{"compound": "Ag2CuSnS4", "space_group": "I-4", "method": "HSE12s", "density of states within about 0.2 eV of the Fermi level [states/eV per atom]": 0.631}
{"compound": "PbCu2O3", "space_group": "Cmmm", "system": "constrained to the BaCu2O3 lattice", "method": "LDA", "density of states within about 0.2 eV of the Fermi level [states/eV per atom]": 0.333}
{"compound": "NbTaV", "space_group": "Imma", "method": "WC", "density of states within about 0.2 eV of the Fermi level [states/eV per atom]": 1.307}
{"compound": "LaAuAl3", "space_group": "I4mm", "method": "BLYP", "density of states within about 0.2 eV of the Fermi level [states/eV per atom]": 0.295}
{"compound": "Cu2InGa", "space_group": "P4/mmm", "system": "constrained to the Ir2InGa lattice", "method": "LDA", "density of states within about 0.2 eV of the Fermi level [states/eV per atom]": 0.352, "mean Fermi velocity [10⁵ m/s]": 10.12}
{"compound": "As4Te3", "space_group": "R-3m", "system": "at 1.5 GPa", "method": "rVV10", "density of states within about 0.2 eV of the Fermi level [states/eV per atom]": 0.079}
{"compound": "titanium ditelluride", "space_group": "P63mc", "method": "N12-SX", "density of states within about 0.2 eV of the Fermi level [states/eV per atom]": 0.294}
{"compound": "CoRuAg", "space_group": "I4mm", "method": "PBEsol+SOC", "density of states within about 0.2 eV of the Fermi level [states/eV per atom]": 1.291, "largest spin moment on one atom [μB]": 0.847, "largest orbital moment on one atom, in size [μB]": 0.024}
{"compound": "WAlS4", "space_group": "Cmmm", "system": "shear strain of +3.6% between the [100] and [001] directions", "method": "HSE06", "density of states within about 0.2 eV of the Fermi level [states/eV per atom]": 0.440, "energy relative to the unstrained cell [meV/atom]": 5.369, "shear stress [GPa]": 2.515}
{"compound": "TiCoCu", "space_group": "Cmcm", "method": "HSE06", "density of states within about 0.2 eV of the Fermi level [states/eV per atom]": 0.259}
{"compound": "TiPt2In", "space_group": "P4/mmm", "method": "SOGGA", "density of states within about 0.2 eV of the Fermi level [states/eV per atom]": 0.693, "mean Fermi velocity [10⁵ m/s]": 3.311}
{"compound": "titanium monofluoride", "space_group": "R-3m", "system": "ε_biax = +2% in the (0001) plane", "method": "r²SCAN+D3(BJ)", "remark": "doubtful: the average over energy may be far from the value at the Fermi level itself, and can even change the other way", "density of states within about 0.2 eV of the Fermi level [states/eV per atom]": 0.392, "mean Fermi velocity [10⁵ m/s]": 1.146}
{"compound": "rock salt titanium nitride", "space_group": "Fm-3m", "method": "GGA-PBEsol", "density of states within about 0.2 eV of the Fermi level [states/eV per atom]": 0.402, "mean Fermi velocity [10⁵ m/s]": 7.301, "Drude plasma energy (mean over directions) [eV]": 7.911, "resistivity times mean free path, ρλ (mean over directions) [10⁻¹⁶ Ω m²]": 5.971, "experimental value": "plasma energy 7 eV"}
{"compound": "ZnPbAsSb", "space_group": "Cc", "method": "GGA-PBEsol", "density of states within about 0.2 eV of the Fermi level [states/eV per atom]": 0.104}
{"compound": "YZrP2", "space_group": "P4/mmm", "method": "LDA", "density of states within about 0.2 eV of the Fermi level [states/eV per atom]": 0.335, "mean Fermi velocity [10⁵ m/s]": 7.292}
{"compound": "NbCdBr4", "space_group": "C2/m", "method": "vdW-DF-cx", "density of states within about 0.2 eV of the Fermi level [states/eV per atom]": 0.506}